DFT results

## a bilayer of ZrSSe (S-Zr-Se from the bottom) on ZrS2 with its upper layer shifted 7/12 of the cell's long diagonal from AbC CaB stacking, sites lettered from the bottom, anions in capitals, strained to a common lattice, AbC AbC is at 1/3
r²SCAN+rVV10 results
remark: not checked against measurements
ΔE relative to AbC AbC stacking: 24.91 meV per unit cell
vdW gap d_vdW (atomic plane to atomic plane): 3.160 angstrom
electrostatic potential of the top vacuum region relative to the bottom one: -52.7 mV

## the reaction AlH3(N(CH3)3)* → AlH3* + N(CH3)3* on Al/Co-terminated CoAl(110) precovered with 14.3 Al per nm², 0.91 nm² cell
harmonic transition-state theory on optB88-vdW//rev-vdW-DF2 results
remark: the same calculation in rev-vdW-DF2 missed its lab check on clean surfaces' barriers; may be too fast, as any rise to the separated fragments isn't counted
base-10 logarithm of the forward reaction rate constant in s⁻¹ at 200 °C: 7.2
base-10 logarithm of the forward reaction rate constant in s⁻¹ at 300 °C: 8.4
base-10 logarithm of the forward reaction rate constant in s⁻¹ at 400 °C: 9.3
log10 of the probability of reaction per surface impingement from the gas at 300 °C: 0.0